First-principles data

Cu3Ba2O5(010) surface [Immm], slab thickness = 7.9 Å
functional: GGA-PBEsol
D(E) averaged from about 0.2 eV below to about 0.2 eV above E_F: 0.459 states/eV per atom

SnIn4 [P4/nbm]
functional: GGA-PBEsol
D(E) averaged from about 0.2 eV below to about 0.2 eV above E_F: 0.493 states/eV per atom